Hf2TaSn2Se10 (C2/m), sheet, 2 layers | PBEsol (remark: doubtful: the cells may differ in a second way, such as a distortion that only some of them made, so their differences needn't come from the stated change) | work function: 5.5 eV
monoclinic Zr3FeCu (No. 12), (100) slab, 15.7 Å slab | HSE06 | work function: 2.8 eV
monoclinic Sn6AsTe3S2 (No. 12), (010) slab, 19.1 Å slab | TM | work function: 4.5 eV
HfTaN (P4/nmm), (100) surface, 4.9 Å film | r2SCAN | work function: 3.3 eV
MnCoTe2 (P-4m2), sheet, 2 layers | rVV10 (remark: doubtful) | work function: 4.4 eV
cubic ZrRhCuIn (No. 216), (110) slab, 11.3 Å slab | PBEsol | work function: 4.1 eV
monoclinic BaPdIn (No. 12), (010) slab, 9.5 Å slab | MS1 | work function: 3.0 eV
Ti3V2C5, thin film exposing the (010) face, ca. 8 Å thick, outermost titanium exchanged for tantalum | LDA | work function: 4.1 eV
Pd2Cu (I4/mmm), (110) surface, 9.6 Å film | HISS | work function: 5.0 eV
hexagonal TaZn3 (No. 194), (0001) slab, 20.0 Å slab | r2SCAN | work function: 4.3 eV
trigonal Co2Ag3Cu (No. 156), (11-20) slab, 5.4 Å slab | PBEsol | work function: 4.4 eV
tetragonal MgAg2Cu (No. 139), (100) slab, 4.0 Å slab | HSE06 (remark: doubtful) | work function: 3.9 eV
hexagonal MnFeSi (No. 189), (10-10) slab, 16.4 Å slab | HSE06 (remark: doubtful) | work function: 4.3 eV
orthorhombic WNiSi (No. 62), (001) slab, 13.9 Å slab | BEEF-vdW | work function: 4.7 eV
tetragonal Co3Ni2Al5 (No. 123), (110) slab, 8.0 Å slab | PBEsol | work function: 4.9 eV
tetragonal La3Ta2N6 (No. 139), (101) slab, 4.0 Å slab | HSE06 | work function: 2.5 eV
LaIr4Ge6, (001) film, about 9 Å thick (on the ordered crystal's own axes) | r2SCAN | work function: 4.8 eV
La6IrSn2 (P-62m), (10-10) surface, 7.3 Å film | PBEsol | work function: 2.9 eV
CaAgGe2 (P21/m), (010) surface, 4.2 Å film | PBEsol | work function: 4.2 eV
tetragonal Sc5CoGa4 (No. 123), (110) slab, 6.8 Å slab | PBEsol | work function: 3.9 eV
BaCaNi4Ge2 (P-6m2), (11-20) surface, 10.2 Å film | HSE12s | work function: 3.2 eV
rhombohedral AuIn4Sb (No. 166), (11-20) slab, 6.9 Å slab | HSE06 | work function: 4.0 eV
tetragonal PdAuSn (No. 107), (110) slab, 12.5 Å slab | HSE12s | work function: 4.7 eV
ScAu2Zn2Ga (P-3m1), (11-20) surface, 4.5 Å film | PBEsol | work function: 4.3 eV
CaLa2Ru (C2/m), (100) surface, 12.6 Å film | r2SCAN+SOC | work function: 2.7 eV
tetragonal Co4PtAl5 (No. 123), (110) slab, 4.0 Å slab | r2SCAN (remark: doubtful) | work function: 4.7 eV
tetragonal CaMgYZn (No. 99), (110) slab, 7.6 Å slab | HSE12s | work function: 3.2 eV
Sr3Pd2Ge4, (110) film, about 8 Å thick (on the ordered crystal's own axes) | optB88-vdW | work function: 3.6 eV
trigonal Y2ZrZn3 (No. 164), (10-10) slab, 16.8 Å slab | PBEsol | work function: 3.2 eV
orthorhombic HfNb2B4 (No. 71), (010) slab, 8.3 Å slab | r2SCAN+SOC | work function: 4.4 eV
tetragonal WRu5Al4 (No. 123), (101) slab, 11.7 Å slab | HSE06 (remark: doubtful) | work function: 3.9 eV
orthorhombic Ti5WRu6 (No. 71), (001) slab, 19.4 Å slab | r2SCAN | work function: 4.6 eV